{"formula": "Nb2Si", "sg": "No. 140", "xc": "HSE12", "mean density of states in a window of roughly ±0.4 eV centred on EF [states/eV per atom]": 0.453}
{"formula": "HfTiN2", "sg": "No. 160", "case": "neutral B interstitial, cell size N_atoms = 28", "xc": "HSE03", "mean density of states in a window of roughly ±0.4 eV centred on EF [states/eV per atom]": 0.308}
{"formula": "Y2Ni4ZnAs3", "sg": "P-4m2", "case": "neutral Ni vacancy (site 2 of 3), 30-atom cell", "xc": "r2SCAN meta-GGA", "mean density of states in a window of roughly ±0.4 eV centred on EF [states/eV per atom]": 0.502}
{"formula": "BaMo6Te8", "sg": "No. 148", "case": "neutral Mo-on-Te antisite (3-fold site), cell size N_atoms = 30", "xc": "MS-PBEl", "remark": "doubtful: the average over energy may be far from the value at the Fermi level itself, and can even change the other way", "mean density of states in a window of roughly ±0.4 eV centred on EF [states/eV per atom]": 0.293}
{"formula": "Hf6NO", "sg": "No. 148", "case": "neutral vacancy on the Hf sublattice, cell size N_atoms = 32", "xc": "r2SCAN+SOC", "mean density of states in a window of roughly ±0.4 eV centred on EF [states/eV per atom]": 0.571}
{"formula": "Ba4SnP", "sg": "No. 123", "case": "neutral vacancy on the Sn sublattice, cell size N_atoms = 24", "xc": "HISS", "mean density of states in a window of roughly ±0.4 eV centred on EF [states/eV per atom]": 0.598}
{"formula": "TiVGe", "sg": "No. 129", "case": "As atom occupying a Ge lattice site, site fraction 1/8", "xc": "HSE06 hybrid DFT", "mean density of states in a window of roughly ±0.4 eV centred on EF [states/eV per atom]": 0.380}
{"formula": "Ca2AgCu4As3", "sg": "P-4m2", "case": "neutral As vacancy (4-fold site), 30-atom cell", "xc": "r2SCAN+D4", "mean density of states in a window of roughly ±0.4 eV centred on EF [states/eV per atom]": 0.296}
{"formula": "Y2Pt3AlSi4", "sg": "No. 115", "case": "Sc atom occupying an Y lattice site, site fraction 1/8", "xc": "HSE06 hybrid DFT", "mean density of states in a window of roughly ±0.4 eV centred on EF [states/eV per atom]": 0.224}
{"formula": "BaZnGa", "sg": "No. 62", "case": "neutral vacancy on the Zn sublattice, cell size N_atoms = 24", "xc": "r2SCAN meta-GGA", "mean density of states in a window of roughly ±0.4 eV centred on EF [states/eV per atom]": 0.601}
{"formula": "Ca3MgAg2Tl6Al3", "sg": "No. 22", "xc": "DFT-LDA", "mean density of states in a window of roughly ±0.4 eV centred on EF [states/eV per atom]": 0.345}
{"formula": "Sc4Pt2AgCu", "sg": "R-3m", "case": "neutral Cu-on-Ag antisite, 32-atom cell", "xc": "HISS", "mean density of states in a window of roughly ±0.4 eV centred on EF [states/eV per atom]": 0.469}
{"formula": "Mo10B5C", "sg": "No. 3", "case": "pair in the close arrangement", "xc": "r2SCAN+D3(BJ)-ATM", "mean density of states in a window of roughly ±0.4 eV centred on EF [states/eV per atom]": 0.508}
{"formula": "Y8Ge5Te", "sg": "I-4", "xc": "HSE12", "mean density of states in a window of roughly ±0.4 eV centred on EF [states/eV per atom]": 0.585}
{"formula": "HfSnS2Te2", "sg": "No. 156", "case": "neutral vacancy on the S sublattice (site 1 of 4), cell size N_atoms = 36", "xc": "rVV10", "mean density of states in a window of roughly ±0.4 eV centred on EF [states/eV per atom]": 0.499}
{"formula": "Pd2AuGa2", "sg": "No. 127", "case": "Cd atom occupying an Au lattice site, site fraction 1/6", "xc": "rev-vdW-DF2", "remark": "doubtful", "mean density of states in a window of roughly ±0.4 eV centred on EF [states/eV per atom]": 0.277}